| compound | symmetry | method | net spin moment [μB per atom] |
|---|---|---|---|
| triclinic K4SnO4 | P-1 | r2SCAN+rVV10 | 0.0 |